Computed values

* solid Ni(C12H28NP2Se2)2 (C12H28NP2Se2 has SMILES CC(C)P(=[Se])(N=P([Se-])(C(C)C)C(C)C)C(C)C), P-1 phase, molecular solid, 2 formula units in each primitive cell: rev-vdW-DF2 ρ<sub>calc</sub> 1.642 g/cm³
* bare ruthenium(0001), reaction SiH2(NEt2)2 → C8H21N2Si* + H* (by C-H scission; SiH2(NEt2)2 = bis(diethylamino)silane) at a full inhibitor layer of (dimethylamino)trimethylsilane (bound by SiMe3(NMe2) → SiC5H14N* + ½ H2; 1.9 per nm²), in-plane cell area 1.57 nm², pressure of the gas 10 Pa: transition-state theory on r2SCAN+rVV10 (remark: not checked against measurements; an unconfirmed saddle; assumes that the H is carried off; the inhibitors move aside, over an unknown barrier; with estimated vibrations) log10(net TOF / s⁻¹) at 150 °C, without competing reactions -5.1, log10(net TOF / s⁻¹) at 250 °C, without competing reactions -4.9, log10(net TOF / s⁻¹) at 350 °C, without competing reactions -4.6
* Si(100)-(2×1):H with one H on each dimer atom, etch step (*Si)2(*SiH)SiH + NH3(g) → (*Si)(*SiH)SiH(NH2) + *SiH (NH3 breaking the Si-Si back bond), 1.18 nm² surface cell: transition-state theory on r2SCAN+rVV10 (remark: this method missed its lab check on barriers; a higher saddle may lie on the way) log10 of the rate per empty site in s⁻¹ for gas-phase reactant at 1 Torr crossing the barrier at 25 °C -17.2, log10 of the rate per empty site in s⁻¹ for gas-phase reactant at 1 Torr crossing the barrier at 250 °C -8.9, log10 of the rate per empty site in s⁻¹ for gas-phase reactant at 1 Torr crossing the barrier at 600 °C -4.2, lg(k/s⁻¹) at 25 °C, reactant already adsorbed -11.3, lg(k/s⁻¹) at 250 °C, reactant already adsorbed -1.6
* Ga-on-Hf substitutional defect near the amorphous HfO<sub>2</sub>/amorphous InGaZn<sub>4</sub>O<sub>7</sub> heterointerface, 6.1 Å into the amorphous HfO2 from interface 1, at a site bonded to 7 O, Fermi level at the VBM of amorphous InGaZn4O7, against α-Ga and hcp Hf: HSE06 (remark: one site in one model; includes a wider rearrangement of the stack; a hybrid's energy for a metal is a doubtful reference; not checked against measurements) E^f (q = +1) 5.08 eV
* amorphous SiO2 with 4.1 OH per nm², reaction O-[C3H9Si]* + Si2Cl6 → O-Si(SiCl3)Cl2* + [C3H9Si]Cl at a full inhibitor layer of (dimethylamino)trimethylsilane (bound by SiMe3(NMe2) + H* → SiC3H9* + C2H7N; 2.8 per nm²), less one molecule per cell,, 1.45 nm² cell: r2SCAN+rVV10 (remark: one patch of a glass that a learned potential made; the slab has a lower form) Bader partial charge on the reacting O atom in the transition-state structure -1.64 e, Bader partial charge on the reacting Cl atom in the transition-state structure -0.76 e
* splitting of the Ge-Ge bond by H<sub>3</sub>PO<sub>4</sub> under aqueous conditions in the GeH<sub>2</sub>(GeH<sub>3</sub>)-GeH<sub>3</sub> cluster representing germanium, extra explicit H2O: 3, etchant: 1 mol/L, pathway: direct, no adduct: ωB97M-V/C-PCM//B3LYP-D4 (remark: this method missed its lab check; ωB97M-V's barriers for Ge and SiGe are far above those from measured etch rates) ΔG‡ at 25 °C (maximum rise in G from the reactants or any prior minimum) 182.2 kJ/mol, log10 of the per-bond transition state theory rate in s⁻¹ at 25 °C in 1 M etchant -19.1
* reaction cyclo[CH2CH2CH2CH2CH2]* → cyclo[CH2CH2CH2CH2CH]* + H* on N-terminated ε-TaN(10-11): harmonic transition-state theory on RPBE//rev-vdW-DF2 log10(k<sub>f</sub>/s⁻¹) at 200 °C 7.3, log10(k<sub>f</sub>/s⁻¹) at 300 °C 8.2, log10(k<sub>f</sub>/s⁻¹) at 400 °C 8.7, common logarithm of the rate constant of the back reaction in s⁻¹ per site, at 300 °C and unit coverages 3.7, base-10 logarithm of the reactive sticking coefficient at 300 °C -9.1
* extra Ru atom in amorphous SiO<sub>2</sub> with one OH group per six Si, average of the lowest-energy sites of the cells: DD-PBE0 on r2SCAN geometries (remark: not checked against measurements; the glass is a bond-switching model; this method may prefer other sites) (+1/+2) charge transition level above the VBM 4.91 eV, (0/+1) charge transition level above the VBM 6.26 eV